DFT results

Compound	Space group	Case	Functional	Remark	Result
K2PdHg2Cl8	C2/m	-	PBEsol+DMFT	-	largest lasting moment of a d shell in the paramagnet 0.025 μB; largest instantaneous moment of a d shell 0.807 μB
RuIn3	P42/mnm	-	PBEsol+DMFT	-	largest lasting moment of a d shell in the paramagnet 0.000 μB; largest instantaneous moment of a d shell 1.446 μB
Cs₂Rh₂NiS₄	Fmmm	-	PBEsol+DMFT	-	largest lasting moment of a d shell in the paramagnet 0.533 μB; largest instantaneous moment of a d shell 1.255 μB
HfTiGe	P4/nmm	-	PBEsol+DMFT	-	largest lasting moment of a d shell in the paramagnet 0.274 μB; largest instantaneous moment of a d shell 1.657 μB; mass enhancement of the quasiparticles 1.227
VMnGa	I4mm	-	PBEsol+DMFT	-	largest lasting moment of a d shell in the paramagnet 0.358 μB; largest instantaneous moment of a d shell 1.956 μB; mass enhancement of the quasiparticles 1.416
Zr₄CoSe₈	C2/m	-	PBEsol+DMFT	-	largest lasting moment of a d shell in the paramagnet 1.785 μB; largest instantaneous moment of a d shell 1.921 μB
CrTiN₂	Cm	-	PBEsol+DMFT	-	largest lasting moment of a d shell in the paramagnet 1.913 μB; largest instantaneous moment of a d shell 2.458 μB
FeRhPt	I4mm	+3.6% shear strain between [001] and [100]	PBEsol+DMFT	not the ground state	largest lasting moment of a d shell in the paramagnet 2.243 μB; largest instantaneous moment of a d shell 2.636 μB
InNi₅	P6̄2m	-	PBEsol+DMFT	-	largest lasting moment of a d shell in the paramagnet 0.239 μB; largest instantaneous moment of a d shell 1.020 μB; mass enhancement of the quasiparticles 2.041
MnRh₃O₈	R3̄m	-	PBEsol+DMFT	-	largest lasting moment of a d shell in the paramagnet 2.966 μB; largest instantaneous moment of a d shell 3.181 μB
anti-CdI2-type Ti2O	P-3m1	-	PBEsol+DMFT	-	largest lasting moment of a d shell in the paramagnet 0.067 μB; largest instantaneous moment of a d shell 1.575 μB; mass enhancement of the quasiparticles 1.222
CoAuSn	I4/mmm	-	PBEsol+DMFT	-	largest lasting moment of a d shell in the paramagnet 0.480 μB; largest instantaneous moment of a d shell 1.478 μB; mass enhancement of the quasiparticles 1.712
LaNiO₃	Imma	-1.5% biaxial strain parallel to (001)	PBEsol+DMFT	-	largest lasting moment of a d shell in the paramagnet 0.530 μB; largest instantaneous moment of a d shell 1.338 μB; mass enhancement of the quasiparticles 2.582
MnCoSb₃	Cmmm	-	PBEsol+DMFT	-	largest lasting moment of a d shell in the paramagnet 3.535 μB; largest instantaneous moment of a d shell 3.676 μB
V₂MoSe₄Te₂	P3m1	using the Ta₂MoSe₄Te₂ cell parameters	PBEsol+DMFT	-	largest lasting moment of a d shell in the paramagnet 0.720 μB; largest instantaneous moment of a d shell 1.907 μB; mass enhancement of the quasiparticles 1.707
Lu2Mo2C3	C2/m	-1.5% biaxial strain in the (001) plane	PBEsol+DMFT	-	largest lasting moment of a d shell in the paramagnet 0.049 μB; largest instantaneous moment of a d shell 1.717 μB; mass enhancement of the quasiparticles 1.047